{"compound": "monoclinic ZnGaInO4", "space_group": "P2/m, monoclinic", "system": "Hf substituting for In complexed with the Ga vacancy (HfIn–VGa), with its cations ordered, on the In site with 6 O neighbours at a mean 2.19 Å, net spin 1 μB at charge +1 and 2 μB at charge 0, in a metastable form at charge +1", "method": "HISS + one-dimensional multiphonon theory with HSE06 coupling", "remark": "may be a broken-symmetry spin state; one charge is never the lowest (negative U); the carrier's state changes on the way, so the curve is extrapolated; the carrier changes its orbital on the way; from an extrapolated curve; other routes probably dominate; such values missed their lab check badly, and real capture can be far faster", "electron capture cross section by direct multiphonon emission at 300 K for the defect in charge state +1 [cm²]": 1.7e-21}
{"compound": "α-cristobalite SiO2(101) with 4.9 single silanols per nm²", "system": "band of the C-C stretch of CH bonded to two C and Ru (mixed with the bend of CH bonded to two C and Ru; the lower in wavenumber of 2 such; 2 modes per cell) at the reacting site before the step O-Ru(EtCp)* + N2H4 → O-Ru(NHNH2)* + EtCpH (earlier: Ru(EtCp)(dmpd) binds at O-H and loses dmpd as Hdmpd; dmpd = 2,4-dimethylpentadienyl), 1.6 nm² cell", "method": "DFT-PBEsol", "remark": "not checked against measurements; another conformer than in r2SCAN+rVV10; rough, from few k-points", "in-plane IR intensity per cell (x + y) [km/mol]": 3.2}
{"compound": "H3O⁺-mediated Si–O bond hydrolysis in Si(CH3)(OH)2–OSiH3 (low-k SiCOH cluster model) in aqueous solution", "system": "2 further explicit waters, etchant at 1 mol/L, associative path", "method": "DLPNO-CCSD(T)/CBS//B3LYP-D4 plus ωB97M-V/SMD solvation", "remark": "this method missed its lab check; the change with temperature is unreliable; probably too high, as the hydronium must stay beside the bond", "decadic logarithm of the Eyring–Polanyi rate per bond in s⁻¹ at 80 °C with etchant at 1 mol dm⁻³": -2.3, "decadic logarithm of the Eyring–Polanyi rate per bond in s⁻¹ at 160 °C with etchant at 1 mol dm⁻³": -1.1}
{"compound": "amorphous phase of In-Ga-Zn-O with 3:2:1 cation stoichiometry", "system": "O atom (bonded to 1 In, 1 Ga and 1 Zn; 3.66 Å from the defect) at an O vacancy holding one H (charge -1; as H on metal; the missing O was bonded to 3 In; nearest metals In at 1.9 Å, In at 2.0 Å, In at 2.4 Å, In at 3.0 Å and Ga at 3.5 Å)", "method": "DFT (r2SCAN)", "remark": "such values missed their lab check; a learned potential made the glass; metals trap two of the electrons, and in HSE06 such forms are almost never as stable as charge +1", "¹⁷O quadrupolar coupling constant C_Q [MHz]": 5.99, "electric field gradient asymmetry parameter": 0.38}
{"compound": "gaseous InMe2(OCH2CF3)", "system": "name: dimethyl(2,2,2-trifluoroethoxo)indium", "method": "G0W0@ωB97X-D3(BJ)//ωB97X-D3(BJ)", "remark": "not checked against measurements", "negative of the energy of occupied level 20 relative to vacuum, counted from the highest, degenerate levels grouped [eV]": 24.0, "negative of the energy of occupied level 21 relative to vacuum, counted from the highest, degenerate levels grouped [eV]": 24.4, "negative of the energy of occupied level 22 relative to vacuum, counted from the highest, degenerate levels grouped [eV]": 24.7, "negative of the energy of occupied level 23 relative to vacuum, counted from the highest, degenerate levels grouped [eV]": 30.2, "negative of the energy of occupied level 24 relative to vacuum, counted from the highest, degenerate levels grouped [eV]": 38.0, "negative of the energy of occupied level 25 relative to vacuum, counted from the highest, degenerate levels grouped [eV]": 40.6}
{"compound": "single-layer GaInS2Se with the α-In2Se3 structure, layer sequence S–Ga–Se–In–S from the bottom", "system": "the polar form is the one with its fourfold metal below, uniform polarization reversal at fixed lattice", "method": "HSE06 on r2SCAN+rVV10 geometries", "remark": "not checked against measurements; not at this method's own saddle", "forward switching barrier from the polar form [meV per 5-atom cell]": 391.86}
{"compound": "cubic Rh", "space_group": "Fm-3m, cubic", "system": "(111) cleavage with Os replacing Rh atoms at the fracture plane, 4.0 Os per nm² or 1 per 4 primitive cells of the plane, neutral cell, cut between atomic planes 2.19 Å apart", "method": "DFT (r2SCAN)", "remark": "not checked against measurements; r2SCAN probably overstates the clean faces' magnetism", "relaxed W_sep (total for the two surfaces) [J/m2]": 4.79}
{"compound": "trigonal Nb2N", "space_group": "P-31m, trigonal", "system": "vacancy-mediated Ti diffusion, on Nb's site, paired with a vacancy of Nb", "method": "optB86b-vdW on r2SCAN geometries", "remark": "not checked against measurements", "impurity–vacancy binding energy (positive if attractive) [eV]": -0.01}
{"compound": "Pca2₁ HfO2 with Sr on 6.25% and Mo on 6.25% of the cation sites", "system": "stress-free, one quasi-random Hf28Sr2Mo2O64 cell, single domain, axis 1 the long one and 3 along the polarization as counted from fluorite", "method": "DFT (LDA)", "remark": "not checked against measurements", "C11 [GPa]": 369, "C22 [GPa]": 383, "C33 [GPa]": 365, "C23 [GPa]": 134, "C13 [GPa]": 122, "C12 [GPa]": 151}
{"compound": "orthorhombic HfO2", "space_group": "Pca21, orthorhombic", "system": "C substituting for O complexed with Si substituting for Hf (CO–SiHf), charge -2, at a 4-fold site of O, C1 symmetry, local vibrational mode: the highest of 2, mainly a stretch of Si-C", "method": "HSE06 at r2SCAN's lattice", "remark": "its lab check passed, but had no case like this", "harmonic wavenumber ν̃ [cm^-1]": 858}
{"compound": "orthorhombic RhSi", "space_group": "Pnma, orthorhombic", "system": "vacancy-mediated Al diffusion, on Si's site, paired with a vacancy of Si, axes b < a < c, rich limits set by the pure elements or spontaneous vacancies, ignoring other compounds", "method": "DFT (r2SCAN)", "remark": "this method missed its lab check; diffusion in real samples may be far faster", "E_a for diffusion, equilibrium c_v, Rh-rich [eV]": 2.22, "E_a for diffusion, equilibrium c_v, Si-rich [eV]": 3.91}
{"compound": "TS for inward diffusion of Si at Al-terminated Al3Ti(110)", "system": "1.4 Si atoms/nm², between its most stable site on the surface and that up to 2.15 Å deep", "method": "rev-vdW-DF2", "remark": "the saddle leads to a state with a displaced host atom", "height h of Si above the top atoms of the bare surface [angstrom]": -0.91, "Si–Al nearest-neighbour distance [angstrom]": 2.34, "Si–Ti nearest-neighbour distance [angstrom]": 2.72, "q_Bader(Si) [e]": -2.42}
{"compound": "orthorhombic ZnMgO2", "space_group": "Pmc21, orthorhombic", "system": "W substituting for Zn (WZn), an ordered alloy", "method": "r2SCAN with HSE06 band edges", "remark": "spin-orbit coupling matters here, and is left out; less sure for a partly filled d or f shell; a charge may not be stable; the host's gap may be too narrow", "E(2+/+) - E_VBM [eV]": 3.67, "E_CBM - E(2+/+) [eV]": 0.19, "E(+/0) - E_VBM [eV]": 3.75, "E_CBM - E(+/0) [eV]": 0.12}
{"compound": "amorphous phase of In-Ga-Zn-O with 1:1:4 cation stoichiometry", "system": "O atom (bonded to 1 In, 1 Ga and 1 Zn; 1.70 Å from the defect) at interstitial H (charge -1; as a hydroxyl; nearest metals Zn at 2.4 Å, Ga at 2.6 Å, Zn at 2.6 Å, Ga at 2.7 Å and Zn at 2.8 Å)", "method": "LAK on r2SCAN geometries", "remark": "such values missed their lab check; a learned potential made the glass; the structure isn't a minimum in HSE06; it may ionize in a larger cell; metals trap two of the electrons, and in HSE06 such forms are almost never as stable as charge +1; includes a lasting rearrangement of the glass", "¹⁷O quadrupolar coupling constant C_Q [MHz]": 3.15}
{"compound": "aqueous complex formation ([Co(H2O)6]^2+ + C8H4O4^2- = [Co(C8H4O4)(H2O)5] + H2O)", "system": "ligand, in any protonation state: phthalate", "method": "LC-ωPBE-D3(BJ)/SMD//B3LYP-D4 with no outer waters", "remark": "the same calculation in ωB97M-V/SMD missed its lab check; the method's mean absolute error on like measurements is 10.4 log units", "log10 of the association constant at 25 °C": 11.3}
{"compound": "amorphous Ga2O3", "system": "11 O atoms (those within 4 Å of the defect) at an O vacancy (charge +2; the missing O was bonded to 3 Ga; nearest metals Ga at 2.4 Å, Ga at 2.7 Å, Ga at 2.8 Å, Ga at 3.0 Å and Ga at 3.0 Å)", "method": "DFT (r2SCAN)", "remark": "not checked against measurements; a learned potential made the glass; without the cell's charged background, about 0.2 eV higher per unit of positive charge", "initial-state contribution to the mean oxygen 1s binding-energy shift from the same atoms in the absence of the defect [eV]": 0.04}
{"compound": "amorphous In-Ga-Zn oxide (In:Ga:Zn = 10:1:1)", "system": "In atom (bonded to 6 O; 3.97 Å from the defect) at interstitial H (charge +1; as a hydroxyl; nearest metals In at 2.7 Å, In at 2.7 Å, In at 2.7 Å, In at 3.2 Å and In at 3.2 Å)", "method": "DFT (r2SCAN)", "remark": "not checked against measurements; a learned potential made the glass; the structure isn't a minimum in HSE06; without the cell's charged background, about 0.2 eV higher per unit of positive charge; with the core hole its sign may differ", "In 1s binding energy shift in the initial-state approximation, relative to the In mean in the pristine film [eV]": 0.09, "In 1s binding energy shift without final-state effects, relative to the same atom in the absence of the defect [eV]": 0.11}
{"compound": "CH3NH2* → CH3NH* + H* on Al/Ru-terminated RuAl(110)", "method": "rev-vdW-DF2", "length of the breaking N-H bond in the transition state [angstrom]": 1.41, "magnitude of the TS imaginary frequency with the slab atoms held fixed [cm^-1]": 1102, "Bader charge on the adsorbate in the transition state (net) [e]": -0.36, "ZPE correction to E_a,fwd [eV]": -0.21}
{"compound": "cleavage of the Ge–Ge bond in Ge(OH)2F-GeH3 (Ge cluster model) by HF in aqueous solution", "system": "3 further explicit waters, etchant at 1 mol/L, associative path", "method": "LC-ωPBE-D3(BJ)/SMD//B3LYP-D4", "remark": "this method missed its lab check", "free energy of the pre-reaction complex with respect to the isolated reactants at 25 °C [kJ/mol]": 21.4, "relative Gibbs free energy of TS1 (Ge-F bond forming and 2 H transfers, 25 °C, separated reactants set to zero) [kJ/mol]": 54.8, "free-energy difference at 25 °C (first intermediate, an adduct, minus separated reactants) [kJ/mol]": 23.1, "relative Gibbs free energy of transition state 2 at 25 °C (Ge–Ge bond cleavage and H transfer, separated reactants taken as zero) [kJ/mol]": 190.1, "Gibbs free energy of the second intermediate (bond cleaved, new group on the central atom) relative to the separated reactants at 25 °C [kJ/mol]": 180.4, "Gibbs free energy change from the separated reactants to the product complex at 25 °C [kJ/mol]": 22.0}
{"compound": "HfSiO4", "space_group": "I41/amd", "system": "interstitial Pd", "method": "DFT (r2SCAN)", "remark": "this charge state isn't settled", "shortest Pd–O bond length, q = +2 [angstrom]": 1.95}
{"compound": "bare β-Si3N4(0001)", "system": "Cl atom (bonded to Ta, and to Si of the surface; Cl-Ta 2.85 Å, Cl-surface Si 2.08 Å) of intact adsorbed TaCl5, coverage 0.67 per nm²", "method": "PBEsol ΔSCF on r2SCAN+rVV10 geometries", "remark": "its lab check passed, but had no case like this; the surface is metastable, as it has a lower form; partly dissociated, with a bond stretched by over 18%", "Cl 2p3/2 BE (vs. E_vac of the adsorbate-free surface, one-point calibration to experiment) [eV]": 205.83}
{"compound": "amorphous Al2O3 with a surface OH density of 7.2 nm⁻²", "system": "Zr atom (bonded to 4 N, and to O of the surface) of intact adsorbed Zr(NEtMe)4, coverage 0.45 per nm²", "method": "r2SCAN ΔSCF on r2SCAN+rVV10 geometries", "remark": "not checked against measurements; one small patch, and a learned potential made the glass; the surface is metastable, as it has a lower form; at best metastable, as a reacted form is lower; a bond of the surface opens; less sure for a transition metal in a compound", "core-level Zr 3d5/2 binding-energy shift (relative to Zr bonded to 4 N in gaseous Zr(NEtMe)4) [eV]": 0.79, "initial-state part of the Zr 3d5/2 shift (relative to Zr bonded to 4 N in gaseous Zr(NEtMe)4) [eV]": 1.44, "final-state (screening) part of the Zr 3d5/2 shift (relative to Zr bonded to 4 N in gaseous Zr(NEtMe)4) [eV]": -0.65}
{"compound": "gaseous MnCp(CO)(PF3)", "system": "name: carbonyl(cyclopentadienyl)(trifluorophosphine)manganese", "method": "G0W0@ωB97X-D3(BJ)//ωB97X-D3(BJ)", "remark": "not checked against measurements; a ground state's spin is unsure", "negative of the energy of occupied level 19 relative to vacuum, counted from the highest, degenerate levels grouped [eV]": 18.0, "negative of the energy of occupied level 20 relative to vacuum, counted from the highest, degenerate levels grouped [eV]": 18.1, "negative of the energy of occupied level 21 relative to vacuum, counted from the highest, degenerate levels grouped [eV]": 18.5, "negative of the energy of occupied level 22 relative to vacuum, counted from the highest, degenerate levels grouped [eV]": 18.7, "negative of the energy of occupied level 23 relative to vacuum, counted from the highest, degenerate levels grouped [eV]": 18.8, "negative of the energy of occupied level 24 relative to vacuum, counted from the highest, degenerate levels grouped [eV]": 18.9}
{"compound": "tetragonal rutile SnO2", "system": "Bi substituting for Sn (BiSn), in its lowest form at each charge", "method": "hybrid DFT (HSE06)", "remark": "the supercell may bias an open shell's anisotropy; not checked against measurements", "defect level E(0/-1) − E_v, hydrostatic strain with ΔV/V₀ = -1.5% [eV]": 2.679, "defect level E(0/-1) − E_v, hydrostatic strain with ΔV/V₀ = +1.5% [eV]": 2.431, "(0/-1) charge transition level above the VBM at -2% biaxial strain in the (001) plane [eV]": 2.756, "(0/-1) charge transition level above the VBM at +2% biaxial strain in the (001) plane [eV]": 2.395, "(0/-1) charge transition level above the VBM at -1% strain under uniaxial stress along [100] [eV]": 2.572, "(0/-1) charge transition level above the VBM at +1% strain under uniaxial stress along [100] [eV]": 2.536}